Computed values

orthorhombic BaLu2F8 (space group No. 23)
functional: PBE
net magnetic moment μ: 0.00 Bohr magnetons per atom

monoclinic Ca2AlOsO6 (space group No. 14)
functional: r²SCAN
density: 6.06 g/cm^3
formation energy with respect to competing phases: -21 meV per atom
cohesive energy Ec: 5.92 eV/atom

URuGe (space group Pnma)
functional: r²SCAN
enthalpy of formation: -0.54 eV/atom

orthorhombic LuGaO3 (space group No. 62)
functional: HSE06
theoretical electronic band gap: 4.58 eV

cubic LiFeCr4Se8 (space group No. 216), transition: Curie
functional: PBE force theorem, mean field
Curie temperature TC in the mean-field approximation (force theorem): 411 K

orthorhombic Rb5Cu4O9 (space group No. 71)
functional: r²SCAN
net magnetic moment μ: 0.00 Bohr magnetons per atom

orthorhombic GdYbLuO4 (space group No. 26)
functional: r²SCAN
theoretical electronic band gap: 0.09 eV

SrNd2Se4 (space group I-42d)
functional: PBE
remark: 4f moments left out
net magnetic moment μ: 0.00 Bohr magnetons per atom

cubic Mn3PN4 (space group No. 215)
functional: r²SCAN
net magnetic moment μ: 0.50 Bohr magnetons per atom

tetragonal V4FeZnB4 (space group No. 83)
functional: r²SCAN
net magnetic moment μ: 0.27 Bohr magnetons per atom

cubic LuRu2In (space group No. 225)
functional: r²SCAN
enthalpy of formation: -0.22 eV/atom

triclinic Rb2Li2SnO4 (space group No. 2), gap: G0W0, wavelength: 589, thickness: 500
functional: r2SCAN with independent particles and G0W0's gap, at long wavelengths
index of refraction n(λ → ∞) at the independent-particle level: 1.65
Δn(ω→0) in the IPA: 0.054

rhombohedral RbCu4As2 (space group No. 166), no spin
functional: r²SCAN
compression modulus: 61 GPa

cubic Cs2NiBr6 (space group No. 225)
functional: PBE
average volume per atom: 36.1 Å3/atom

MgCN2 (space group P63/mmc)
functional: r²SCAN
average volume per atom: 10.9 Å3/atom

rhombohedral La2Pd2Cu15 (space group No. 166)
functional: r²SCAN
theoretical electronic band gap: 0.00 eV

hexagonal BaPO3 (space group No. 186)
functional: PBE
average volume per atom: 17.3 Å3/atom

tetragonal Na3GaP2 (space group No. 122)
functional: HSE06
theoretical minimum direct band gap: 1.70 eV

orthorhombic YScS3 (space group No. 62)
functional: HSE06
average volume per atom: 21.2 Å3/atom

orthorhombic CoMoO(PO4) (space group No. 74)
functional: r2SCAN+U
theoretical electronic band gap: 2.87 eV

half-Heusler LiMgSb (space group No. 216)
functional: r²SCAN
average volume per atom: 24.1 Å3/atom

orthorhombic FeBeSi (space group No. 43)
functional: r²SCAN
theoretical minimum direct band gap: 1.14 eV

rhombohedral MnTcO3 (space group No. 148)
functional: r2SCAN+U+rVV10
site magnetic moment (max.): 4.04 μ_B
saturation magnetisation μ_0M_s: 0.42 T
energy gain of the FM state over the most stable alternative spin configuration: -184.5 meV per magnetic atom

NaFeO3 (space group R-3)
functional: r²SCAN
formation energy with respect to competing phases: -49 meV per atom